[r2SCAN+rVV10] chlorinated monoclinic HfO2(-111), with 9.2 Cl per nm², top Hf atom (originally bonded to 4 O and 3 Cl) carrying 1 Me2amd (the surface has 1 Cl fewer; Me2amd = N,N'-dimethylacetamidinate), 1.31 nm² cell (remark: includes the strain of a crowded layer): Bader charge of the Hf atom = 2.54 e, total Bader charge of the ligands = -0.46 e, outward displacement of the Hf atom = 2.75 Å, length of the Hf atom's shortest bond to the surface = 2.06 Å, number of the Hf atom's remaining bonds to the surface = 3